Q: What does r2SCAN give for the (1 0 4) surface plane of B2 Dy1 Fe2 (I4/mmm, no. 139)?
A: The surface energy σ is 2.18 J/m².

Task: estimate the r2SCAN result for the (2 2 1) surface plane of Pd4 Pr1 Sb2 (P4_2/mnm, no. 136).
Answer: surface energy σ 1.06 J/m²

Q: What does r2SCAN give for the (001) surface of CuNiSbS3 (P212121) (no spin)?
A: The surface energy σ is 0.32 J/m².

Task: estimate the r2SCAN result for the (0001) surface plane of Mo1 Ru3 (P6_3/mmc, no. 194).
Answer: surface energy σ 2.54 J/m²

Q: What does r2SCAN give for the (1 0 -3) surface plane of Ag5 Au4 Zn2 (P-1, no. 2)?
A: The surface energy σ is 0.91 J/m².

Task: estimate the r2SCAN result for the (10-11) surface plane of Cu1 Ge1 Ho3 S7 (P6_3, no. 173).
Answer: surface energy σ 0.76 J/m²

Task: estimate the r²SCAN+rVV10 result for the (11-20) surface plane of GST-124 (GeSb2Te4) (R3m, no. 160).
Answer: surface energy σ 0.50 J/m²

Q: What does r2SCAN give for the (001) surface of TlMn2Se4 (P2/m)?
A: The surface energy σ is 0.13 J/m².

Task: estimate the r2SCAN result for the (110) surface of ZrMoO5 (C2/c).
Answer: surface energy σ 0.51 J/m²

Q: What does r²SCAN+rVV10 give for the (10-12) surface plane of potassium scandium double tungstate (KScW2O8) (P-3m1, no. 164)?
A: The surface energy σ is 0.46 J/m².

Task: estimate the r²SCAN+rVV10 result for the (2 1 0) surface plane of strontianite (strontium carbonate).
Answer: surface energy σ 0.68 J/m²

Task: estimate the r2SCAN result for the (0 1 0) surface plane of Ga5 Rh6 Y3 (Pmmn, no. 59).
Answer: surface energy σ 1.53 J/m²

Task: estimate the r2SCAN result for the (1 0 0) surface plane of Be1 Cd1 Se2 (Pna2_1, no. 33).
Answer: surface energy σ 0.38 J/m²

Q: What does r2SCAN give for the (3 1 2) surface plane of Ir1 Zr2 (I4/mcm, no. 140)?
A: The surface energy σ is 1.94 J/m².

Q: What does r2SCAN give for the (1 0 0) surface plane of Ga4 Mn1 (Im-3m, no. 229)?
A: The surface energy σ is 1.52 J/m².

Task: estimate the r2SCAN result for the (3 1 -2) surface plane of P2 Pd3 Sr1 (C2/m, no. 12).
Answer: surface energy σ 0.94 J/m²